compound, space group, system, method, remark, result
LaZrAg₂Sb₂, P3̄m1, -, AM05, -, ΔH_f -0.52 eV per atom
HfSn₃S₃Se₅, P3m1, -, HSE06+D3(BJ), without LO-TO splitting, top zone-centre optical mode 342 cm^-1
Co2PtNiAlSi, I212121, -1.5% biaxial strain in the (100) plane, r2SCAN, -, maximum first-shell bond length around aluminum 2.427 Å; strain perpendicular to the (100) plane 1.551 %
Ti2Nb2CN3, Imm2, -, r2SCAN, -, average DOS within approximately ±0.2 eV of the Fermi level 0.392 states/eV per atom
Cr2Mn3Al, P4/mmm, at 20 GPa, MVS, -, computed bandgap energy 0.00 eV
Sn₃Ge₄C, P3m1, -, GFN1-xTB (tight binding), -, V/N 23.4 Å3/atom
MgY3Si2, P4/mmm, -, HSE06, -, computed bandgap energy 0.00 eV
Cs₂CaI₃Cl, Immm, -, HSE06, doubtful, directional harmonic mean hole mass ⟨1/m_h*⟩⁻¹ 1.576 m_e
BeZn₂Te₃, P3m1, pressurized to 1.5 GPa, HSE06, -, volume change -2.725 %
Na₂Cd₂F₄BrCl, I4mm, -, vdW-DF3-opt2, -, ΔH_f -2.11 eV per atom
ZrNbSn, I4/mmm, (110) plane strained biaxially by +2%, MS0, -, average DOS within approximately ±0.2 eV of the Fermi level 0.556 states/eV per atom; energy difference ΔE with respect to the unstrained lattice 15.58 meV atom⁻¹; avg. in-plane stress (+ = tension) 5.977 GPa
ZrSnPtS6, P3m1, +2.25% shear strain between [11-20] and [1-100], HSE06+D3(BJ), -, lowest zone-centre optic mode frequency (negative when imaginary) 30.68 cm^-1